Simulation summary

## ZrGe2O6 (P-31m), temp. 300 K
r2SCAN results
κ_lat (a axis): 18 W/mK
κ_L along b: 18 W/mK
lattice thermal conductivity κ_l in the c direction: 16 W/mK